Simulation summary

Crystal, Case, Method, Remark, Result
"Si3N4 (amorphous, surface NH2: 4.3 nm⁻², surface NH: 4.3 nm⁻²)", "etch step (*N)2SiF2 + HF(g) + NH3(g) → (*N)SiF3 + *NH + NH3(g) (HF breaking the Si-N back bond, with NH3 as the proton's relay; once the site has reacted with 1 HF), fourfold-coordinated Si, initially 1.59/1.61 Å from its F neighbors and 1.73/1.75 Å from its N neighbors, 1.75 Å bond dissociates, 1.16 nm² simulation cell", rev-vdW-DF2//r2SCAN+rVV10, "not checked against measurements; its edge-sharing tetrahedra may be unusually reactive; one patch of a glass that a learned potential made; one site of one small amorphous model; the surface is metastable, as it has a lower form", "reaction energy (from the separated reactants to the separated products) -1.26 eV; reaction energy (from the separated reactants to the adsorbed products, before desorption) -1.69 eV; desorption energy of the gaseous product 0.42 eV"
a-Hf2Si2O5N2, "reaction Si-O + H2O → Si-OH + H-O of one molecule with one Si-O bond, single typical site: bond length 1.59 Å, Si under attack with 3 O and 1 N neighbors, departing O with 2 Si neighbors and a bond angle of 171°", r2SCAN+rVV10, this method missed its lab check on reaction energies; a learned potential made the glass; other bonds change too; the search is unsure in glasses with a metal; the attacked bond doesn't fully break, "reaction energy (from the free gas and the empty glass, negative if favourable) 0.72 eV"
reaction SiOCH(CH2N(CH3)2)(CH3)* → dmap* + Si* on Si-terminated NiSi2(111), dmap: 1-dimethylamino-2-propoxide, r2SCAN+rVV10//rev-vdW-DF2, not checked against measurements, reaction energy (each species adsorbed separately) -0.64 eV
"TiN (100), bare", "reaction [C2H6N]* + Ru(chd)(CO)3 → [C2H6N]Ru(chd)(CO)2* + CO (Ru(chd)(CO)3 = tricarbonyl(1,3-cyclohexadiene)ruthenium) at a full inhibitor layer of bis(dimethylamino)dimethylsilane (bound by SiMe2(NMe2)2 → SiC4H12N* + C2H6N*; 1.1 per nm²), 1.78 nm² supercell", r2SCAN+rVV10, not checked against measurements; its electronic state is in doubt, reaction energy (from the separated reactants to the adsorbed products) 0.42 eV; reaction energy (from the separated reactants to the separated products) 0.55 eV
"bare Si0.5Ge0.5(100), with buckled dimers (p(2×2))", "reaction GeCl4 → GeCl3* + Cl*, 1.22 nm² cell", optB88-vdW//r2SCAN+rVV10, not checked against measurements; one random arrangement of the alloy, "reaction energy (from the separated reactants to the adsorbed products, with the surface annealed) -3.07 eV"
*CH2NH → *CH2N + *H over Ru(10-15), -, r2SCAN+rVV10//rev-vdW-DF2, not checked against measurements, reaction energy (each species adsorbed separately) -0.40 eV
bare (110) face of tungsten, "reaction HfI4 → HfI3* + I*, 1.13 nm² supercell", r2SCAN+rVV10, not checked against measurements; other bonds change too, reaction energy (from the separated reactants to the adsorbed products) -5.50 eV
"a-SiCN:H (21 at.% H, Si46N32C26H28)", "reaction Si-C + NH3 → Si-NH2 + H-C of one molecule with one Si-C bond, for one 1.96 Å bond picked to give a low-energy transition state, where C bonded to 4 Si (at 87°, 99° and 117° to the bond) is displaced from Si bonded to 1 H and 3 C", rev-vdW-DF2 on r2SCAN+rVV10 geometries, the same calculation in r2SCAN+rVV10 missed its lab check on reaction energies; the glass is a bond-switching model; this glass's gap and easiest reactions may be those of defects, "reaction energy (from the free gas and the empty glass, negative if favourable) -0.56 eV"
MoO(NH2)Cl3* dissociation to MoO(NH)Cl3* and H* on the Mo/N termination of β-Mo2N(001), -, r2SCAN+rVV10//rev-vdW-DF2, this method puts whole depositions too far uphill, reaction energy (each species adsorbed separately) 0.28 eV
amorphous HfO2 with 6.7 OH per 100 Å² of surface, "reaction O-H* + Hf(OtBu)4 → O-Hf(OtBu)3* + tBuOH (Hf(OtBu)4 = tetrakis(tert-butoxo)hafnium) at a full inhibitor layer of aniline (bound by aniline + OH* → C6H6N* + H2O; 4.2 per nm²), less one molecule per cell,, 1.19 nm² supercell", r2SCAN+rVV10, "not checked against measurements; a surface atom is drawn up, over an unknown barrier; one patch of a glass that a learned potential made", reaction energy (from the separated reactants to the adsorbed products) 0.18 eV; reaction energy (from the separated reactants to the separated products) 0.84 eV
the reaction CH2CHCH* → CHCHCH* + H* on Si-terminated tetragonal WSi2(112), -, r2SCAN+rVV10//rev-vdW-DF2, not checked against measurements, reaction energy (each species adsorbed separately) 0.18 eV
"loss of one H atom from adsorbed (CH3)3CNH2 to the surface, forming (CH3)3CNH* and H*, on Si-terminated TaSi2(10-12)", -, optB88-vdW//rev-vdW-DF2, not checked against measurements, reaction energy (each species adsorbed separately) -0.68 eV
"Si(100)-(2×1), with one H on each dimer atom", "reaction aniline → NHPh* + H* (by N-H scission, opening one of the surface's Si-Si bonds), 1.18 nm² cell", r2SCAN+rVV10, not checked against measurements, reaction energy (from the separated reactants to the adsorbed products) -0.59 eV
"elementary step *Si2H6 → *SiH3SiH2 + *H on the Si/Ti-terminated (131) facet of TiSi2 (C54 structure, a < b < c)", -, RPBE//rev-vdW-DF2, not checked against measurements; an adsorbate has partly split, reaction energy (each species adsorbed separately) -0.49 eV
"Mo native oxide, modeled as a-MoO3 with 4.1 OH/nm²", "reaction butanal → butanal* (bound by its C and its O), 1.46 nm² supercell", r2SCAN+rVV10, not checked against measurements; one patch of a glass that a learned potential made, reaction energy (from the separated reactants to the adsorbed products) -0.70 eV
*CH2OH → *CHOH + *H over Pt(111), -, rev-vdW-DF2, not checked against measurements, reaction energy (each species adsorbed separately) -0.26 eV
bare (110) face of molybdenum, "reaction Ru(EtCp)2 → C14H17Ru* + H* (by C-H scission; Ru(EtCp)2 = bis(ethylcyclopentadienyl)ruthenium), 1.12 nm² supercell", rev-vdW-DF2//r2SCAN+rVV10, not checked against measurements, "reaction energy (from the separated reactants to the adsorbed products, with the surface annealed) -3.87 eV"
reaction CHC* + O* → C2* + OH* on the Cu(111) surface, -, r2SCAN+rVV10//rev-vdW-DF2, not checked against measurements, reaction energy (each species adsorbed separately) -0.08 eV
dissociation of adsorbed Al(CH3CH(CH2)CH3) into adsorbed Al and adsorbed CH3CH(CH2)CH3 on Al/Ir-terminated IrAl(110), -, r2SCAN+rVV10//rev-vdW-DF2, this method puts whole depositions too far uphill, reaction energy (each species adsorbed separately) 0.76 eV
*CH2CH → *CH2C + *H over Rh(111), -, r2SCAN+rVV10//rev-vdW-DF2, not checked against measurements; the slab's lower magnetic state isn't used, reaction energy (each species adsorbed separately) -0.53 eV
"4H-SiC(0001), with one H on each top Si atom", "reaction Si-H* + MoOCl4 → Si-(MoOCl4·H)*, 0.98 nm² cell", HSE06-D3(BJ)//r2SCAN+rVV10 with a ωB97M-V cluster correction, not checked against measurements; on the hexagonally stacked one of this polytype's two terraces, reaction energy (from the separated reactants to the adsorbed products) -0.83 eV
reaction SiClOC(CH3)(CHC(CH3)(O))* → acac* + SiCl* on Ni/Si-terminated NiSi(010) (axes b < a < c), acac: acetylacetonate, RPBE//rev-vdW-DF2, not checked against measurements, reaction energy (each species adsorbed separately) -0.46 eV
Al(CH3CH(CH2)CH3)3I* → Al(CH3CH(CH2)CH3)3* + I* on the Al-terminated θ-CuAl2(001) surface, -, rev-vdW-DF2, this method puts whole depositions too far uphill, reaction energy (each species adsorbed separately) -0.05 eV
reaction AlH2(iPr-amd)* → AlH2* + iPr-amd* on Al/Co-terminated CoAl(110), "iPr-amd: N,N'-diisopropylacetamidinate", optB88-vdW//rev-vdW-DF2, this method puts whole depositions too far uphill, reaction energy (each species adsorbed separately) 1.23 eV
"RhCl3(ad) + H(ad) → RhCl2(ad) + HCl(ad) on RhSi(011) (MnP prototype, Si termination, b < a < c)", -, rev-vdW-DF2, this method puts whole depositions too far uphill, reaction energy (each species adsorbed separately) 0.45 eV
Si30C10O55H30 supercell representing OSG (SiCOH) with 1 terminal methyl per 3 Si, "reaction Si-CH3 + HF → Si-F + CH4 of one molecule with one Si-CH3 bond, a single 1.83 Å bond, picked for its low product energy, between the attacked Si (bound to 3 O, 1 C) and the leaving C (bound to 3 H, 1 Si, angles to the bond 110°, 111°, 112°)", r2SCAN on r2SCAN+rVV10 geometries, the same calculation in r2SCAN+rVV10 missed its lab check on reaction energies; the glass is a bond-switching model, "reaction energy (from the free gas and the empty glass, with the by-product removed to the gas, negative if favourable) -1.78 eV"
reaction C2H2* + O* → CHC* + OH* on the Co(0001) surface, -, RPBE//rev-vdW-DF2, not checked against measurements, reaction energy (each species adsorbed separately) 0.58 eV
amorphous SiO2 with 4.1 OH per nm², "reaction Ru(tmm)(CO)3 → Ru(tmm)(CO)2* + CO (Ru(tmm)(CO)3 = tricarbonyl(trimethylenemethane)ruthenium) at a full inhibitor layer of benzotriazole (bound by benzotriazole + OH* → C6H4N3* + H2O; 2.1 per nm²), 1.45 nm² cell", optB88-vdW//r2SCAN+rVV10, not checked against measurements; one patch of a glass that a learned potential made; the slab has a lower form, reaction energy (from the separated reactants to the adsorbed products) 0.73 eV; reaction energy (from the separated reactants to the separated products) 1.03 eV
elementary step CCHCCHC(ad) → CCHC(ad) + CHC(ad) on TiSi(210) terminated by Si atoms (axis order b < c < a), -, rev-vdW-DF2, not checked against measurements, reaction energy (each species adsorbed separately) 0.41 eV
the reaction TaBr* + H* → Ta* + HBr* on Al-terminated Al3Ta(110), -, RPBE//rev-vdW-DF2, this method puts whole depositions too far uphill, reaction energy (each species adsorbed separately) 2.10 eV
"Ir(CH2CHCH2)2_ad → Ir(CH2CHCH2)(CH2CCH2)_ad + H_ad on IrSi (011) (Si-terminated, axes b < a < c)", -, rev-vdW-DF2, this method puts whole depositions too far uphill, reaction energy (each species adsorbed separately) -0.31 eV
amorphous AlN, "reaction Al-N + H2 → Al-H + H-N of one molecule with one Al-N bond, mean over 3 typical bonds", r2SCAN+rVV10, this method missed its lab check on reaction energies; a learned potential made the glass; the search is unsure in glasses with a metal; many such bonds gave no path; at some sites the attacked bond doesn't fully break; at some sites it includes a lasting rearrangement of the glass, "reaction energy (from the free gas and the empty glass, negative if favourable) 1.02 eV"